Calculated properties

## CuRu (Cmmm, no. 65)
PET-OMAD-S (machine-learned potential) results
E_f: 0.40 eV/atom